Simulation summary

compound  space group  case  method  remark  result
alpha-tungsten carbide  -  +1.6% strain applied along the [0001] axis  SevenNet-0 (machine-learned potential)  -  lowest ω_opt(Γ) (< 0 if imaginary) 384.4 cm^-1
brookite TiO2  Pbca  +6.75% shear strain between [100] and [001]  GFN1-xTB (tight binding)  -  lowest ω_opt(Γ) (< 0 if imaginary) 84.95 cm^-1
Sc2PtO2  I4/mmm  -  PBEsol  -  lowest ω_opt(Γ) (< 0 if imaginary) 49.87 cm^-1
InGa₃Te₃Se  P3m1  +1.5% biaxial strain parallel to (0001)  PET-OMat-S+D3(BJ) (machine-learned potential)  -  lowest ω_opt(Γ) (< 0 if imaginary) 19.34 cm^-1
CuPS₃  P4₂/mnm  pressure: 4 GPa  PBEsol  -  lowest ω_opt(Γ) (< 0 if imaginary) 42.71 cm^-1
Ir₃In₂Al  P4/mmm  +3.6% biaxial strain parallel to (001)  PBEsol  -  lowest ω_opt(Γ) (< 0 if imaginary) 64.89 cm^-1
TaRuNiCu  Pmmm  -1.6% biaxial strain parallel to (001)  HSE06  -  lowest ω_opt(Γ) (< 0 if imaginary) 127.4 cm^-1
Sc₃As₂S  P3̄m1  -  LDA  -  lowest ω_opt(Γ) (< 0 if imaginary) 129.7 cm^-1
HfNbPd  P4/nmm  -  PBEsol  -  lowest ω_opt(Γ) (< 0 if imaginary) 63.14 cm^-1; phonon-induced electrical resistivity parallel to the basal plane at 300 K 22.16 μΩ·cm; phonon-induced electrical resistivity in the c direction at 300 K 23.57 μΩ·cm; electron-phonon interaction constant lambda 0.341; electronic mean free path ℓ at 300 K 6.279 nm
MnFe₂Pt  I4/mmm  lattice fixed to that of MnFe₂Ni  r2SCAN  doubtful: it relaxed to a cell whose proportions differ from the given one's by over 8%  lowest ω_opt(Γ) (< 0 if imaginary) 164.3 cm^-1
Al5P3Sb2  Imm2  -  PBEsol  -  lowest ω_opt(Γ) (< 0 if imaginary) 53.32 cm^-1; κl,avg (300 K) 20.21 W/(m K); isotopically pure lattice thermal conductivity κ_pure at 300 K, averaged over x, y and z 20.42 W/(m K)
ZnFeP₂O₇  P1  -  PBEsol  -  lowest ω_opt(Γ) (< 0 if imaginary) 77.75 cm^-1